Q: What does GW (G0W0@PBE) give for ScLuO₃ [P3m1, No. 156] (remark: doubtful: the result may have an error that comes from the set-up or the analysis)?
A: The theoretical band gap is 4.56 eV.

Task: estimate the PBE+D3(BJ) result for Sb4As3I3 [C2/m] (-1% biaxial strain in the (001) plane).
Answer: theoretical band gap 0.00 eV